Relaxed structures from a DFT study of these cases:
- W on Ga's site with added H near the interface of amorphous Al2O3 on amorphous InGaZnO4
- W on Ga's site near the interface of amorphous Al2O3 on amorphous InGaZnO4

They can include metastable forms and reference structures, such as a clean host or a free molecule. Learned potentials proposed many of the starting structures, and made any amorphous part.

A periodic cell (Al52Ga19HIn20O158WZn20, charge +4), relaxed in r2SCAN:
271
Lattice="11 0 0 0 11 0 0 0 25.6374" pbc="T T T"
O 0.338 10.089 0.137
Ga 8.39 3.724 0.155
O 7.682 9.493 0.197
In 2.641 4.191 0.361
Zn 6.907 0.175 0.461
Zn 3.628 0.276 0.588
O 5.782 7.378 0.804
Ga 5.777 5.548 1.102
In 3.592 7.632 1.14
O 1.372 7.775 1.108
In 9.504 9.115 1.084
O 5.76 2.97 1.18
O 9.13 5.082 1.169
In 0.024 6.102 1.201
O 3.932 5.479 1.255
H 8.954 1.559 1.504
Zn 0.212 2.594 1.515
O 9.204 2.494 1.605
Zn 1.424 9.795 1.789
O 3.337 9.753 1.753
O 3.555 1.752 2.011
O 1.186 4.187 2.02
O 5.672 0.112 2.123
O 0.839 0.925 2.367
W 5.478 1.86 2.546
O 9.64 7.438 2.48
O 8.97 10.642 2.518
O 6.464 5.463 2.855
Zn 8.494 5.715 2.981
O 4.373 7.593 3.166
O 7.168 1.795 3.338
Ga 10.501 0.155 3.434
Ga 2.336 1.496 3.413
O 1.084 6.453 3.451
O 0.429 9.514 3.491
Zn 8.836 2.74 3.644
In 4.177 9.682 3.739
Ga 1.454 4.641 3.872
Ga 10.789 7.724 3.902
O 4.765 2.541 4.077
Zn 5.161 4.647 4.14
O 9.356 4.423 4.24
Zn 2.929 6.873 4.263
O 6.147 9.405 4.344
O 1.608 2.831 4.387
In 6.167 7.318 4.352
In 7.667 10.796 4.361
O 2.846 0.133 4.499
O 3.294 4.978 4.491
O 9.951 1.397 4.641
O 8.061 6.842 5.009
O 2.975 8.531 5.207
Zn 1.454 9.685 5.203
O 6.413 4.014 5.488
Zn 0.075 2.884 5.716
O 10.851 7.974 5.677
O 9.024 10.041 5.733
Ga 5.722 2.346 5.814
O 0.902 4.837 5.784
O 6.734 0.862 5.926
In 8.393 4.923 6.025
O 5.139 6.671 6.098
In 2.768 3.927 6.369
O 4.083 2.209 6.607
In 8.86 8.161 6.727
Zn 0.433 6.429 6.772
O 0.952 10.606 6.813
In 9.948 0.473 7.011
Zn 2.753 0.75 6.977
In 3.976 8.121 7.033
O 9.675 2.626 7.104
O 1.453 2.451 7.18
O 4.245 10.249 7.293
O 9.547 6.185 7.384
Zn 5.694 5.38 7.512
O 1.846 7.555 7.667
In 6.433 10.745 7.721
O 7.452 4.477 7.844
O 7.064 8.7 7.761
O 4.018 4.434 7.945
Ga 0.918 9.162 8.009
O 8.393 0.368 8.415
O 6.033 1.877 8.515
O 10.174 8.84 8.478
In 8.043 2.577 8.585
Ga 4.331 2.659 8.573
In 0.261 3.05 8.83
O 3.32 1.073 9.044
Zn 8.613 5.519 9.071
O 4.246 8.253 9.118
O 10.903 0.97 9.218
Ga 3.909 10.153 9.23
O 5.927 6.074 9.354
O 2 9.685 9.425
O 9.482 3.826 9.683
Zn 2.292 7.512 9.66
In 6.367 8.126 9.693
O 5.719 10.385 9.813
Zn 1.618 0.522 9.974
O 1.699 3.902 10.024
Ga 10.008 7.914 10.124
O 8.338 7.071 10.223
In 9.353 0.202 10.426
O 4.526 3.374 10.379
O 0.494 6.909 10.409
Zn 6.013 1.296 10.514
Ga 4.737 5.242 10.455
O 7.909 1.75 10.632
O 3.221 6.335 10.837
Ga 2.872 3.001 11.218
O 9.752 9.36 11.271
O 2.116 1.39 11.581
In 9.14 3.023 11.75
In 1.208 5.319 11.652
O 3.448 9.341 11.796
Zn 7.531 6.376 12.015
Ga 4.259 7.494 12.004
O 5.951 8.446 11.973
O 5.447 5.902 12.1
O 5.199 1.214 12.232
O 10.084 1.008 12.322
O 10.994 3.625 12.319
Zn 5.031 10.316 12.399
O 8.146 4.664 12.479
O 2.819 4.169 12.604
Ga 0.848 1.273 12.882
Ga 9.82 8.967 13.086
Ga 2.29 9.125 13.249
O 8.336 7.795 13.258
O 0.549 8.289 13.389
Zn 4.35 4.851 13.477
O 3.235 7.374 13.5
Ga 5.993 2.011 13.645
O 7.866 2.204 13.71
O 0.544 5.617 13.657
Ga 6.718 8.468 13.804
O 1.491 10.772 13.765
O 5.895 3.804 14.026
Al 0.019 3.999 14.116
Al 7.728 4.113 14.101
O 6.281 10.224 14.061
O 0.613 2.29 14.382
O 9.523 10.046 14.544
Al 0.64 7.014 14.635
In 9.362 1.157 14.815
O 9.386 3.833 14.906
O 7.444 5.633 15.071
O 3.08 9.287 15.065
O 5.722 7.656 15.235
O 5.355 1.481 15.341
O 4.117 5.729 15.329
Al 3.62 7.558 15.304
Al 1.883 10.499 15.499
O 10.207 7.307 15.603
O 3.036 3.4 15.728
O 1.963 6.805 15.741
Al 6.213 10.972 15.664
Al 5.806 5.775 15.85
O 0.668 4.255 15.993
Al 2.451 5.066 16.034
Al 8.653 6.549 16.037
Al 9.814 9.051 16.027
Al 1.36 2.518 16.064
O 7.856 0.373 16.223
O 2.208 1.005 16.261
Al 4.604 2.817 16.318
O 8.171 8.311 16.322
O 0.461 9.738 16.317
O 10.491 1.91 16.604
Al 9.768 3.62 16.717
O 5.72 4.169 16.773
O 5.54 9.811 16.798
Al 6.51 8.275 16.931
O 8.932 5.222 17.225
O 8.051 2.894 17.285
O 3.95 7.72 17.265
O 6.639 6.451 17.398
Al 7.247 4.419 17.635
Al 7.907 1.224 17.769
O 4.283 1.985 17.834
O 2.509 5.234 17.81
Al 4.179 9.365 17.816
O 2.735 10.236 17.753
O 1.54 2.607 18.046
Al 0.991 9.64 18.014
Al 2.65 1.099 18.078
Al 2.71 6.913 18.273
O 10.34 3.575 18.53
O 1.378 8.017 18.543
O 10.181 9.142 18.505
O 6.479 0.614 18.63
Al 10.868 1.823 18.593
Al 1.165 4.341 18.63
O 6.751 8.573 18.716
O 0.828 0.228 18.832
O 9.293 0.883 18.806
O 0.146 5.801 18.922
Al 9.468 5.116 19.216
Al 7.224 6.867 19.154
Al 10.712 7.503 19.253
Al 5.096 1.615 19.372
O 7.455 4.834 19.355
O 8.961 6.903 19.359
O 4.564 9.425 19.628
Al 9.491 10.337 19.615
Al 6.398 10.066 19.734
O 3.368 0.98 19.838
O 3.454 6.802 19.896
O 1.929 4.272 20.309
O 5.9 2.948 20.366
O 5.968 6.506 20.386
O 0.485 1.909 20.513
O 8.008 10.169 20.487
Al 0.967 0.217 20.669
Al 4.818 7.845 20.711
Al 6.145 4.749 20.767
O 5.616 0.474 20.868
Al 3.794 10.583 20.867
O 9.763 4.74 20.951
Al 2.95 5.545 21.018
O 0.135 7.549 20.987
O 2.108 9.877 20.966
O 10.466 10.396 21.07
Al 1.344 3.057 21.438
O 6.118 8.892 21.525
Al 6.535 1.848 21.649
O 4.378 4.687 21.671
Al 0.05 5.831 21.784
Al 1.695 8.172 21.775
O 3.607 8.156 22.041
O 1.813 6.285 22.143
Al 7.607 9.58 22.078
O 8.194 2.357 22.17
O 7.157 4.874 22.336
O 2.739 2.438 22.431
Al 8.848 4.199 22.37
O 0.488 3.978 22.624
O 3.933 10.909 22.687
Al 10.519 10.071 22.792
O 0.942 0.436 22.882
Al 4.133 3.425 22.87
O 9.029 8.951 22.913
O 7.114 0.093 23.068
O 5.616 2.458 23.079
O 9.833 5.956 23.096
Al 2.594 0.859 23.253
O 0.75 8.803 23.272
Al 8.406 1.375 23.648
Al 5.413 10.759 23.614
Al 4.166 7.888 23.665
Al 6.581 5.727 23.777
Al 9.293 7.421 23.801
O 5.026 6.409 23.853
O 9.787 0.353 24
O 9.265 3.638 24.132
O 5.414 9.11 24.249
Al 0.041 3.894 24.274
O 7.613 7.092 24.295
Al 0.485 0.67 24.738
O 4.054 3.44 24.678
O 2.869 8.147 24.808
Al 5.704 2.601 24.932
O 2.317 0.704 24.954
Al 1.06 8.425 25.009
O 5.237 0.763 25.105
O 7.519 1.958 25.15
O 0.377 2.403 25.22
O 6.671 4.584 25.241
O 0.948 5.102 25.179
Al 6.621 8.243 25.209
O 10.278 7.711 25.264

A periodic cell (Al52Ga19HIn20O158WZn20, charge +4), relaxed in r2SCAN:
271
Lattice="11 0 0 0 11 0 0 0 25.6374" pbc="T T T"
Ga 8.461 3.643 0.091
O 0.393 10.165 0.136
O 7.802 9.678 0.172
In 2.644 4.091 0.399
Zn 3.714 0.388 0.67
O 5.818 7.519 0.799
Zn 7.842 0.616 0.934
O 9.308 5.043 1.03
Ga 5.864 5.672 0.958
In 9.562 9.141 1.069
O 5.81 2.817 1.173
In 0.128 6.165 1.198
In 3.669 7.777 1.185
O 1.48 7.872 1.166
O 9.061 2.351 1.421
Zn 0.012 2.682 1.391
O 4.045 5.382 1.392
O 5.985 0.275 1.769
Zn 1.456 9.883 1.805
O 3.392 9.896 1.899
O 1.139 4.175 2.035
O 3.572 1.944 2.166
O 0.797 1.012 2.29
H 6.073 10.464 2.304
O 9.482 7.451 2.424
O 8.9 10.64 2.511
W 5.497 2.002 2.741
Zn 8.483 5.665 2.701
O 6.487 5.635 2.777
O 4.254 7.541 3.229
Ga 10.465 0.221 3.323
Zn 4.539 5.048 3.333
Ga 2.231 1.511 3.417
Zn 8.901 2.722 3.356
O 0.834 6.479 3.423
O 0.265 9.507 3.413
O 7.22 1.758 3.461
Ga 1.196 4.662 3.879
Ga 10.523 7.754 3.898
O 9.289 4.437 4.046
O 6.194 9.394 4.05
In 4.059 9.779 3.953
O 4.888 0.738 4.078
O 5.234 3.278 4.083
Zn 2.626 7.019 4.196
In 6.226 7.315 4.266
O 1.589 2.879 4.437
In 7.668 10.844 4.449
O 3.005 5.127 4.485
O 2.409 0.132 4.603
O 9.91 1.425 4.561
O 8.128 6.937 5.075
Zn 1.186 9.629 5.211
O 2.848 8.58 5.259
Ga 5.36 1.826 5.539
Zn 0.022 2.704 5.695
O 10.818 7.992 5.672
O 0.619 4.821 5.788
O 8.991 10.06 5.823
In 8.726 5.027 5.926
O 5.175 6.703 6.025
O 6.828 0.957 6.089
In 2.639 3.944 6.27
O 3.92 2.176 6.5
Zn 0.41 6.454 6.815
In 8.809 8.181 6.785
Zn 2.557 0.752 6.886
O 0.875 10.573 6.895
In 3.971 8.086 6.992
O 9.64 2.556 7.127
In 9.912 0.412 7.168
O 1.371 2.494 7.198
O 4.284 10.22 7.223
O 7.308 4.344 7.279
Zn 5.633 5.38 7.387
O 9.506 6.21 7.49
O 1.825 7.527 7.682
O 3.969 4.413 7.803
O 7.027 8.688 7.815
In 6.409 10.728 7.799
Ga 0.903 9.126 8.058
In 7.905 2.575 8.439
O 8.324 0.343 8.505
Ga 4.238 2.653 8.488
O 10.149 8.841 8.498
O 5.929 1.875 8.561
In 0.114 3.1 8.816
O 3.235 1.055 8.926
Zn 8.275 5.524 9.007
O 4.259 8.214 9.069
Ga 3.878 10.152 9.158
O 10.829 1.004 9.269
O 6.069 5.918 9.274
O 2.011 9.675 9.436
O 9.239 3.882 9.572
Zn 2.294 7.504 9.672
In 6.335 8.1 9.726
O 5.63 10.392 9.847
Zn 1.577 0.539 9.928
O 1.578 3.937 9.991
Ga 9.961 7.907 10.136
O 8.284 7.093 10.236
O 4.417 3.377 10.301
Ga 4.776 5.214 10.427
O 0.483 6.95 10.423
In 9.276 0.236 10.501
Zn 5.929 1.355 10.528
O 7.833 1.783 10.619
O 3.27 6.322 10.779
Ga 2.772 3.039 11.175
O 9.737 9.371 11.274
O 2.058 1.408 11.544
In 1.136 5.34 11.647
In 9.052 3.061 11.706
O 3.425 9.302 11.809
Ga 4.246 7.473 12.002
O 5.936 8.432 11.962
O 5.456 5.883 12.056
Zn 7.531 6.401 12.052
O 5.127 1.224 12.241
O 10.902 3.658 12.27
O 10.039 1.026 12.372
Zn 4.997 10.316 12.376
O 8.103 4.681 12.497
O 2.769 4.207 12.559
Ga 0.831 1.235 12.888
Ga 9.813 8.976 13.085
O 8.318 7.817 13.261
Ga 2.273 9.097 13.261
O 0.532 8.271 13.391
Zn 4.296 4.865 13.476
O 3.233 7.32 13.496
O 0.49 5.61 13.648
Ga 5.929 2.021 13.651
O 7.797 2.207 13.69
Ga 6.701 8.479 13.818
O 1.478 10.751 13.777
O 5.843 3.821 14.028
Al 10.98 3.984 14.09
Al 7.692 4.098 14.109
O 6.247 10.23 14.053
O 0.657 2.323 14.338
O 9.513 10.063 14.53
Al 0.608 6.995 14.64
In 9.315 1.186 14.802
O 9.36 3.77 14.894
O 7.44 5.619 15.076
O 3.055 9.255 15.053
O 5.715 7.644 15.233
O 4.109 5.714 15.347
Al 3.608 7.533 15.309
O 5.33 1.482 15.35
Al 1.871 10.472 15.528
O 10.177 7.301 15.599
O 3.023 3.397 15.736
O 1.944 6.786 15.723
Al 6.194 10.975 15.667
Al 5.803 5.752 15.859
O 0.638 4.251 15.979
Al 2.419 5.054 16.04
Al 9.796 9.052 15.993
Al 1.347 2.51 16.051
Al 8.625 6.547 16.07
O 7.842 0.374 16.216
O 2.191 0.995 16.256
Al 4.587 2.814 16.339
O 8.159 8.327 16.315
O 0.431 9.719 16.339
O 10.5 1.908 16.584
Al 9.784 3.617 16.721
O 5.726 4.154 16.794
O 5.525 9.803 16.794
Al 6.503 8.275 16.934
O 8.951 5.207 17.223
O 8.067 2.875 17.286
O 3.945 7.709 17.254
O 6.671 6.443 17.388
Al 7.269 4.394 17.648
O 2.713 10.203 17.721
Al 7.915 1.205 17.78
O 4.265 1.955 17.838
O 2.473 5.236 17.808
Al 4.172 9.354 17.826
O 1.535 2.602 18.039
Al 0.967 9.615 18.042
Al 2.624 1.073 18.082
Al 2.718 6.903 18.28
O 1.365 7.977 18.542
O 6.487 0.594 18.636
Al 10.884 1.823 18.61
O 10.343 3.573 18.559
O 10.209 9.143 18.603
Al 1.194 4.316 18.691
O 6.764 8.56 18.709
O 0.85 0.232 18.84
O 9.314 0.884 18.811
O 0.182 5.756 19.119
Al 7.242 6.86 19.154
Al 9.474 5.092 19.294
Al 10.724 7.494 19.326
Al 5.082 1.583 19.37
O 7.485 4.801 19.369
O 8.979 6.88 19.353
O 4.565 9.406 19.624
Al 9.529 10.365 19.673
O 3.342 0.942 19.845
Al 6.417 10.034 19.76
O 3.5 6.793 19.871
O 2.064 4.208 20.295
O 5.888 2.924 20.356
O 5.989 6.479 20.369
O 0.541 1.929 20.532
O 8.034 10.181 20.505
Al 1.033 0.235 20.686
Al 4.847 7.827 20.701
Al 6.14 4.731 20.777
O 5.587 0.44 20.852
Al 3.805 10.556 20.895
Al 3.003 5.537 20.998
O 2.122 9.84 20.965
O 9.697 4.78 21.069
O 0.115 7.578 21.058
O 10.508 10.465 21.12
Al 1.452 3.042 21.468
O 6.185 8.852 21.457
Al 6.483 1.799 21.643
O 4.426 4.714 21.689
Al 0.109 5.822 21.806
Al 1.725 8.173 21.799
O 8.176 2.254 22.098
O 1.875 6.315 22.081
O 3.676 8.136 22.06
Al 7.647 9.544 22.088
Al 8.742 3.982 22.302
O 7.166 4.859 22.345
O 2.827 2.439 22.475
O 0.623 4.063 22.575
O 3.951 10.864 22.707
Al 10.599 10.112 22.835
O 1.034 0.466 22.932
Al 4.184 3.477 22.917
O 9.101 8.964 22.934
O 7.103 0.059 23.028
O 5.642 2.482 23.065
O 10.202 6.008 23.339
O 0.826 8.832 23.305
Al 2.692 0.884 23.353
Al 8.371 1.282 23.602
Al 4.255 7.873 23.685
Al 5.429 10.754 23.68
Al 6.684 5.757 23.804
O 5.098 6.381 23.929
Al 9.428 7.452 23.854
O 9.831 0.407 23.997
O 9.273 3.706 24.02
Al 0.015 4.253 24.18
O 5.516 9.086 24.202
O 7.714 7.148 24.328
Al 0.515 0.834 24.738
O 4.127 3.509 24.716
O 2.973 8.211 24.846
Al 5.692 2.485 24.94
O 5.077 0.812 25.013
O 7.509 1.974 25.022
Al 1.152 8.506 25.042
O 2.329 0.84 25.06
O 0.413 2.619 25.129
O 1.119 5.231 25.203
Al 6.759 8.397 25.238
O 6.788 4.661 25.294
O 10.393 7.766 25.328

A periodic cell (Al52Ga19HIn20O158WZn20, charge +4), relaxed in r2SCAN:
271
Lattice="11 0 0 0 11 0 0 0 25.6374" pbc="T T T"
Ga 8.487 3.648 0.141
O 0.349 10.115 0.141
O 7.819 9.735 0.154
In 2.656 4.17 0.42
Zn 3.718 0.351 0.674
O 5.778 7.635 0.835
Ga 5.832 5.802 0.899
Zn 7.824 0.612 0.999
O 9.253 5.036 1.116
O 1.416 7.834 1.14
In 9.53 9.093 1.064
In 0.068 6.131 1.18
In 3.613 7.799 1.202
O 5.767 2.937 1.292
O 4.028 5.454 1.383
O 9.082 2.319 1.472
Zn 0.034 2.591 1.474
H 6.375 3.612 1.615
O 6.004 0.318 1.824
Zn 1.412 9.862 1.815
O 3.341 9.892 1.931
O 1.158 4.124 2.014
O 3.583 1.845 2.251
O 0.763 0.919 2.375
O 9.507 7.425 2.441
O 8.908 10.568 2.546
O 6.481 5.58 2.69
Zn 8.487 5.643 2.84
W 5.439 1.629 2.912
O 4.24 7.559 3.221
Zn 4.596 4.808 3.258
Ga 10.427 0.113 3.431
Zn 8.905 2.631 3.427
O 0.871 6.424 3.408
Ga 2.211 1.442 3.466
O 7.267 1.671 3.538
O 0.315 9.446 3.48
Ga 1.234 4.624 3.867
Ga 10.586 7.701 3.898
In 4.063 9.679 3.976
O 5.389 3.228 4.091
O 9.381 4.335 4.08
Zn 2.687 6.92 4.21
O 4.904 0.622 4.269
In 6.146 7.174 4.289
O 1.594 2.851 4.419
O 3.07 5.037 4.415
O 6.103 9.236 4.379
In 7.519 10.724 4.421
O 2.457 0.114 4.698
O 9.999 1.329 4.721
O 8.037 6.705 5.055
O 2.797 8.499 5.265
Zn 1.203 9.601 5.267
Zn 0.114 2.737 5.726
O 10.724 7.866 5.693
O 8.936 9.935 5.699
Ga 5.876 2.494 5.808
O 0.74 4.811 5.82
In 8.665 4.806 5.957
O 5.075 6.628 6.042
O 6.894 0.976 6.085
In 2.737 3.918 6.262
O 4.161 2.271 6.492
Zn 2.787 0.734 6.743
O 6.894 3.868 6.705
In 8.749 8.075 6.724
Zn 0.367 6.397 6.843
In 9.818 0.448 6.893
O 0.776 10.564 6.877
In 3.921 8.051 7.005
O 9.617 2.745 7.075
O 1.464 2.45 7.183
O 4.228 10.184 7.218
Zn 5.605 5.324 7.355
O 9.342 6.054 7.499
O 1.767 7.529 7.699
In 6.387 10.727 7.707
O 7.019 8.678 7.778
O 3.93 4.447 7.903
Ga 0.838 9.149 8.063
O 8.381 0.344 8.399
In 7.936 2.501 8.472
Ga 4.256 2.643 8.491
O 10.105 8.732 8.489
O 5.962 1.871 8.6
In 0.141 3.113 8.768
O 3.285 1.037 8.898
O 4.286 8.181 9.07
O 10.846 1.064 9.239
Zn 8.317 5.552 9.194
O 6.202 5.802 9.185
Ga 3.872 10.124 9.157
O 1.994 9.674 9.419
O 9.188 3.859 9.564
Zn 2.263 7.468 9.653
In 6.361 8.14 9.708
Zn 1.603 0.585 9.846
O 5.662 10.364 9.777
O 1.555 3.967 9.984
Ga 9.968 7.916 10.169
O 4.429 3.371 10.31
Ga 4.811 5.206 10.35
O 8.267 7.149 10.306
In 9.35 0.215 10.433
O 0.468 6.926 10.441
Zn 5.953 1.281 10.526
O 7.868 1.703 10.611
O 3.309 6.317 10.73
Ga 2.773 3.07 11.156
O 9.78 9.386 11.287
O 2.062 1.434 11.498
In 9.044 2.997 11.74
In 1.108 5.331 11.662
O 3.437 9.313 11.774
O 5.488 5.89 11.982
Ga 4.263 7.477 11.955
O 5.946 8.45 11.967
Zn 7.527 6.411 12.102
O 5.147 1.213 12.235
O 10.892 3.647 12.278
O 10.057 1.009 12.356
Zn 4.981 10.315 12.424
O 8.132 4.679 12.477
O 2.759 4.229 12.555
Ga 0.847 1.257 12.854
Ga 9.83 9.009 13.111
Ga 2.284 9.098 13.231
O 8.337 7.842 13.277
Zn 4.312 4.887 13.435
O 0.545 8.285 13.397
O 3.261 7.33 13.462
Ga 5.945 2.034 13.634
O 7.819 2.215 13.673
O 0.452 5.627 13.652
O 1.514 10.772 13.734
Ga 6.717 8.505 13.821
O 5.861 3.839 13.987
Al 10.982 3.99 14.097
Al 7.707 4.117 14.096
O 6.257 10.253 14.059
O 0.661 2.321 14.33
Al 0.606 7.01 14.65
O 9.535 10.073 14.571
In 9.34 1.189 14.804
O 9.362 3.776 14.898
O 3.084 9.273 15.019
O 7.453 5.647 15.052
O 5.721 7.666 15.225
O 5.346 1.508 15.338
O 4.128 5.73 15.318
Al 3.629 7.551 15.284
Al 1.904 10.503 15.481
O 10.197 7.324 15.639
Al 6.206 0 15.67
O 3.04 3.414 15.722
O 1.967 6.799 15.698
Al 5.817 5.78 15.843
Al 1.363 2.524 16.04
O 0.658 4.263 15.966
Al 2.445 5.072 16.028
Al 8.631 6.573 16.068
Al 9.822 9.074 16.063
O 7.851 0.404 16.215
O 2.222 1.014 16.24
Al 4.602 2.836 16.329
O 8.162 8.348 16.31
O 0.486 9.744 16.305
O 10.514 1.919 16.577
Al 9.784 3.622 16.719
O 5.742 4.177 16.766
O 5.537 9.825 16.791
Al 6.51 8.296 16.931
O 8.944 5.219 17.214
O 8.069 2.897 17.298
O 3.956 7.729 17.255
O 6.674 6.467 17.376
Al 7.265 4.417 17.648
O 2.754 10.245 17.726
Al 7.922 1.228 17.78
O 4.293 1.997 17.841
O 2.512 5.252 17.799
Al 4.193 9.372 17.832
O 1.556 2.621 18.032
Al 1.013 9.655 18.003
Al 2.659 1.107 18.073
Al 2.727 6.924 18.282
O 10.36 3.585 18.532
O 1.388 8.026 18.521
O 10.196 9.166 18.489
O 6.492 0.622 18.629
Al 10.899 1.838 18.604
Al 1.196 4.348 18.654
O 6.759 8.583 18.709
O 0.862 0.244 18.828
O 9.326 0.897 18.796
O 0.173 5.804 18.952
Al 9.488 5.125 19.229
Al 7.241 6.879 19.155
O 8.982 6.917 19.33
Al 10.734 7.517 19.253
Al 5.107 1.63 19.384
O 7.473 4.852 19.361
O 4.573 9.441 19.633
Al 9.532 10.362 19.628
O 3.362 0.989 19.844
Al 6.42 10.07 19.752
O 3.465 6.829 19.901
O 1.996 4.276 20.312
O 5.898 2.974 20.381
O 5.976 6.518 20.374
O 0.545 1.933 20.522
O 8.042 10.204 20.486
Al 1.039 0.24 20.67
Al 4.839 7.865 20.716
Al 6.154 4.772 20.797
O 5.615 0.497 20.855
Al 3.831 10.614 20.896
O 9.768 4.769 20.966
Al 2.973 5.575 21.038
O 0.151 7.587 20.984
O 2.153 9.874 20.974
O 10.522 10.437 21.072
Al 1.405 3.076 21.463
O 6.17 8.905 21.472
Al 6.526 1.866 21.68
O 4.403 4.748 21.721
Al 0.059 5.866 21.793
Al 1.724 8.194 21.786
O 1.825 6.324 22.138
O 3.664 8.136 22.081
Al 7.622 9.63 22.086
O 8.196 2.404 22.154
Al 8.848 4.21 22.373
O 7.179 4.949 22.361
O 2.779 2.478 22.5
O 0.547 4.048 22.609
O 3.969 10.93 22.705
Al 10.565 10.126 22.799
O 1.013 0.459 22.917
Al 4.165 3.489 22.932
O 9.059 9.015 22.919
O 7.108 0.165 23.021
O 5.633 2.518 23.1
O 9.848 6.021 23.102
Al 2.663 0.891 23.339
O 0.786 8.833 23.282
Al 8.403 1.402 23.627
Al 4.24 7.937 23.713
Al 5.436 10.862 23.701
Al 6.655 5.813 23.818
Al 9.325 7.486 23.813
O 9.821 0.425 23.981
O 5.068 6.436 24.013
O 9.333 3.682 24.101
O 5.486 9.179 24.212
Al 0.1 3.962 24.262
O 7.641 7.221 24.372
O 4.101 3.536 24.737
Al 0.513 0.722 24.752
O 2.934 8.241 24.855
O 2.332 0.717 25.043
Al 5.701 2.566 25.002
Al 1.106 8.482 25.02
O 5.096 0.881 25.075
O 7.51 2.037 25.075
O 0.448 2.471 25.204
O 1.037 5.157 25.179
O 6.763 4.691 25.297
O 10.35 7.716 25.267
Al 6.715 8.495 25.263
